Calculated properties

[r²SCANh] Ga3O3(PO4) in R3m: ε_s = 8.5
[r²SCANh] Ca2GeO4 in Pnma: ε_s = 7.6